Computed values

Crystal; Space group; Functional; Lowest optical phonon frequency at Γ (imaginary shown as negative) [cm-1]
Hf4PtAg; P4/mmm; HISS; 61.16